Computed values

TaNbC2 (P-6, no. 174), constrained to the TaNbN2 lattice
functional: DFT-PBEsol
density of states within about 0.4 eV of the Fermi level: 0.581 states/eV per atom

ScAs (P63/mmc), started as wurtzite
functional: DFT-PBE
remark: doubtful: it includes the strain energy of another functional's geometry
formation energy: -1.15 eV per atom
observed: ScAs (NaCl type, Fm-3m): formation enthalpy -272.7 kJ/mol (298 K)

Cu5NiSn2 (Amm2), at 7.5 GPa
functional: DFT-PBE
density of states at the Fermi level: 0.375 states/eV per atom

α-PbO2 (Pbcn), +2% biaxial strain in the (100) plane
functional: DFT-PBEsol
longest distance from Pb to its first shell of neighbours: 2.235 Å
strain normal to the (100) plane: -2.393 %